First-principles data

Compound, Case, Method, Remark, Electric quadrupole coupling constant C_Q of the O-17 nucleus [MHz]
amorphous In-Ga oxide (In:Ga = 2:1), "O atom (bonded to 2 In and 1 Ga; 2.99 Å from the defect) at an O vacancy holding one H (charge +1; as H on metal; the missing O was bonded to 2 In and 1 Ga; nearest metals Ga at 1.9 Å, In at 2.1 Å, In at 2.2 Å, In at 3.4 Å and In at 3.6 Å)", LAK on r2SCAN geometries, such values missed their lab check; a learned potential made the glass, -5.94
"indium gallium oxide (amorphous, 1 In per 5 Ga)", "O atom (bonded to 1 In and 2 Ga; 3.15 Å from the defect) at an O vacancy holding one H (charge +1; as H on metal; the missing O was bonded to 1 In and 2 Ga; nearest metals Ga at 1.9 Å, Ga at 2.1 Å, In at 2.2 Å, Ga at 3.6 Å and Ga at 3.6 Å)", LAK on r2SCAN geometries, "such values missed their lab check; a learned potential made the glass; the sign means little, as η is near 1", -5.17
"gallium zinc oxide (amorphous, 1 Ga per 1 Zn)", "O atom (bonded to 2 Ga and 1 Zn at 1.82 to 1.96 Å) (the higher in coupling of 2 such), melt-quench model no. 4, without defects", r2SCAN with semicore states, such values missed their lab check; a learned potential made the glass, 5.82
"gallium zinc oxide (amorphous, 2 Ga per 1 Zn)", "O atom (bonded to 2 Ga and 1 Zn; 3.96 Å from the defect) at interstitial H (charge -1; as a hydroxyl; nearest metals Ga at 2.4 Å, Ga at 2.6 Å, Ga at 2.8 Å, Ga at 2.9 Å and Ga at 3.1 Å)", LAK on r2SCAN geometries, such values missed their lab check; a learned potential made the glass; metals trap two of the electrons, 6.56